Compound  Symmetry  Case  Theory  Remark  ΔE (vs. C2/m phase) [meV/atom]
As2Mo  No. 12  starting from the C2 structure  PET-OMat-S (machine-learned potential)  -  0.00
L10 FeNi  No. 123  -  DFT (LDA)  doubtful: it includes the strain energy of another functional's geometry  -55.54
Al2O3  No. 148  -  vdW-DF  -  81.19
CaIrO3-type Ga2O3  No. 63  -  DFT-PBEsol  -  252.2
ordered Mg0.5Zn0.5O  No. 156  -  DFT-PBEsol  -  5.95
ordered PbS0.5Se0.5  No. 123  -  SevenNet-l3i5 (machine-learned potential)  -  5.46
AlTaO4  I41md  -  DFT-r2SCAN  doubtful: it includes the strain energy of another functional's geometry  33.34
ordered In0.5Ga0.5  No. 166  -  LAK  doubtful: it includes the strain energy of another functional's geometry  20.63